Calculated properties

When Mg6SnO8 [Fm-3m] is calculated with TASK, the average electron effective mass is 0.44 m0.
When LiCu2PSe4 [I-42m] is calculated with PBEsol, the average electron effective mass is 0.15 m0.
We ran EV93 on Mg4Se3Te [Cm] and found that its average electron effective mass is 0.25 m0.
When Li2Ga2Se3Te [C2] is calculated with r²SCAN, the average electron effective mass is 0.28 m0.
We ran HSE06 on Ag2BiGaS4 [I-4] (remark: doubtful) and found that its average electron effective mass is 0.71 m0.
When monoclinic Ba4Zn2As3P [Cm] is calculated with PBEsol, the average electron effective mass is 0.41 m0.
We ran r²SCAN on KLiBe2P2 [P-3m1] and found that its average electron effective mass is 0.55 m0.
When Be2Si2AsP3 [C2] is calculated with PBEsol, the average electron effective mass is 0.32 m0.
We ran mBJ on monoclinic SrCF [C2/m] and found that its average electron effective mass is 1.05 m0.
We ran r²SCAN on orthorhombic C3Ge2Si [Imm2] and found that its average electron effective mass is 0.39 m0.
When Na2PbCl6 [P-3m1] is calculated with PBEsol (remark: doubtful: two programs disagree under PBEsol), the average electron effective mass is 0.58 m0.
When rhombohedral GaAlB2N4 [R3m] is calculated with PBEsol, the average electron effective mass is 0.41 m0.
When monoclinic Mg3Te2S [Cm] is calculated with r²SCAN+D3(BJ), the average electron effective mass is 0.27 m0.
When rhombohedral BaIn2PbCl6 (barium indium lead chloride) [R3] is calculated with WC, the average electron effective mass is 1.31 m0.
When monoclinic Mg2ZnN2 (magnesium zinc nitride) [C2/m] is calculated with r²SCAN, the average electron effective mass is 0.21 m0.
When Ba3SrSn2S8 [C2] is calculated with HISS, the average electron effective mass is 0.46 m0.
We ran r²SCAN on tetragonal CuSc2AsS2 [I-4m2] and found that its average electron effective mass is 1.11 m0.
We ran r²SCAN on AgSn2Br5 [C2/c] and found that its average electron effective mass is 0.70 m0.
When orthorhombic BaSr2O3 (barium strontium oxide) [Immm] is calculated with WC, the average electron effective mass is 0.57 m0.
We ran r²SCAN+D3(BJ) on triclinic InGa3Bi4S4 (indium gallium bismuth sulfide) [P1] and found that its average electron effective mass is 0.34 m0.
When LiIn3Sb2Te2 [P-4m2] is calculated with HLE17, the average electron effective mass is 0.07 m0.
We ran PBEsol on hexagonal Ba2Zn2Sb2O [P63/mmc] and found that its average electron effective mass is 0.25 m0.
We ran HLE17 on tetragonal Na2InGaS4 (sodium indium gallium sulfide) [I-4] and found that its average electron effective mass is 0.45 m0.
When monoclinic LiTeO3F [C2/m] is calculated with rVV10, the average electron effective mass is 0.60 m0.
We ran M11-L on Sr2Au2AsPO8 [Amm2] and found that its average electron effective mass is 0.47 m0.
When GaAl4As4P [I-4m2] is calculated with r²SCAN (remark: doubtful), the average electron effective mass is 0.34 m0.
When Y2TaNbO8 [C2] is calculated with PBEsol (remark: doubtful: two programs disagree under PBEsol), the average electron effective mass is 2.38 m0.
We ran LDA on tetragonal Rb5AuI4 (rubidium gold iodide) [I4/mmm] and found that its average electron effective mass is 0.49 m0.
We ran AK13 on tetragonal Rb2GaF5 (rubidium gallium fluoride) [P4/mmm] and found that its average electron effective mass is 1.25 m0.
We ran SG4 on rhombohedral ScBiAl2O6 (scandium bismuth aluminum oxide) [R3] and found that its average electron effective mass is 0.58 m0.
We ran r²SCAN+rVV10 on PbTi4O9 [C2] and found that its average electron effective mass is 4.02 m0.
When Zr4Rh4BiSb3 [P-43m] is calculated with PBEsol, the average electron effective mass is 1.66 m0.